LDA predicts that a nanosheet of MoReS4 (space group Cm) (1-layer-thick film) has a WF of 4.77 eV. r2SCAN predicts that the CdZnO2(010) surface (space group Pmn21) (18.3 Å thin film) has a WF of 5.53 eV. optB88-vdW predicts that a slab cut parallel to the (001) plane of W2Mo5 (~10 Å slab cut parallel to {411} of the cubic parent structure, with Nb occupying the outermost Mo sites) has a WF of 3.73 eV. rev-vdW-DF2 gives the TaNb2N3(10-10) surface (space group R32) (8.8 Å thin film) a WF of 4.39 eV. PBEsol gives the D019 Mg3Cd(0001) surface (10.1 Å thin film) a WF of 3.88 eV. PBEsol predicts that the Ag2Cd(001) surface (space group Immm) (18.0 Å thin film) has a WF of 4.17 eV. PBE predicts that the (11-20) surface of hcp Re (space group P63/mmc) (6.9 Å film) has a WF of 4.71 eV. Experimentally, the (11-20) surface of Re (P63/mmc) has a work function of 5.08 eV (single crystal, (11-20) face, clean surface, field emission). LDA gives the NiCu6(100) surface (space group C2/m) (12.6 Å thin film) a WF of 4.97 eV. PW91 gives the (100) surface of LiAl3 (space group I4/mmm) (8.1 Å film) a WF of 4.00 eV. PBE+D3(BJ) gives a nanosheet of MnCo2O6 (space group C2/m) (1-layer-thick film) a WF of 7.75 eV. PBE predicts that the FeRu(110) surface (space group P4/mmm) (9.1 Å thin film) (remark: doubtful) has a WF of 4.56 eV. revPBE predicts that the (001) surface of InTe (space group Fm-3m) (15.7 Å film) has a WF of 4.39 eV.